First-principles data

- α-cristobalite SiO2(101) with 4.9 Q³ silanols/nm², S atom (in C2H7NSSb; bonded to H and Sb) of the adsorbed product of the step O-Sb(NMe2)2* + H2S → O-Sb(NMe2)(SH)* + HNMe2 (earlier: Sb(NMe2)3 binds at O-H and loses NMe2 as HNMe2), coverage 0.61 per nm²: r2SCAN on r2SCAN+rVV10 geometries (remark: the product may have lower forms; less sure, as electrons probably drifted into a level that the hole pulls down) Bader charge of S with the core hole (hole charge included) -0.23 e, number of electrons gained by the adsorbate on core-hole formation from Bader analysis, which overestimates the charge transfer 0.14